Within DFT-r2SCAN, the (011) surface plane of monoclinic lanthanum molybdenum nitride (La2MoN4) (P21/c) (N termination above N and LaN) is found to have an E_surf of 1.1 J m⁻².
Within DFT-r2SCAN, the (101) surface plane of orthorhombic barium copper oxide (Ba2Cu3O5) (Immm) (Ba termination above O) is found to have an E_surf of 0.9 J m⁻².
Within DFT-r2SCAN, the monoclinic Nd2Ta2O7Cl2(40-1) surface (C2/m) (Cl termination above O) is found to have an E_surf of 0.9 J m⁻².
Within r2SCAN+rVV10, the (131) surface of Sr6Se5S (C2/m) (ending in Sr6Se5S over Sr6Se5S) is found to have an E_surf of 0.5 J m⁻².
Within DFT-r2SCAN, the (100) surface plane of tetragonal SmCu2Sn2 intermetallic (P4/nmm) (SmCu2Sn2 termination above SmCu2Sn2) is found to have an E_surf of 1.0 J m⁻².
the orthorhombic Hg2GeO4(010) surface (Fddd) (2 O termination above Hg) was studied in DFT-r2SCAN, where its E_surf equals 0.4 J m⁻².
The (10-2) surface plane of monoclinic Gd(SO4)(OH) (P21/c) (O termination above O and H) was studied in DFT-r2SCAN, where its E_surf equals 0.3 J m⁻².
Within DFT-r2SCAN, the (310) surface of GaTi8N4 (I4/m) (ending in Ti over Ti) is found to have an E_surf of 2.1 J m⁻².
Within DFT-r2SCAN, the Cu3Au-type NbIr3(110) surface (half a plane of Ir termination above NbIr) is found to have an E_surf of 3.3 J m⁻².
the rhombohedral B6C(10-14) surface (R-3m) (B termination above 2 B) was studied in DFT-r2SCAN, where its E_surf equals 2.7 J m⁻².
Within DFT-r2SCAN, the (121) surface plane of tetragonal copper silicide (Cu4Si) (I4/m) (Cu4Si termination above Cu4Si) is found to have an E_surf of 1.3 J m⁻².
Within DFT-r2SCAN, the (100) surface plane of pekovite (SrSi2B2O8) (O (out of 3 O) termination above 2 B, 2 O (out of 3 O), 2 O, Sr, 2 O, 2 Si, O, O, 2 Si, 2 O, Sr, 2 O and 3 O) is found to have an E_surf of 0.7 J m⁻².
Within DFT-r2SCAN, the orthorhombic ordered Mg0.5Cd0.5(001) surface (Pmma) (Mg termination above Cd) is found to have an E_surf of 0.6 J m⁻².
the B19 TiAu(001) surface (Pmma) (Au termination above Ti) was studied in DFT-r2SCAN, where its E_surf equals 1.6 J m⁻².
the monoclinic TiGe2O6(100) surface (C2/c) (half a plane of O termination above Ge, half a plane of O and O) was studied in DFT-r2SCAN, where its E_surf equals 0.7 J m⁻².
Within DFT-r2SCAN, the β-niobium monohydride(110) surface (half a plane of NbH2 termination above Nb) is found to have an E_surf of 2.2 J m⁻².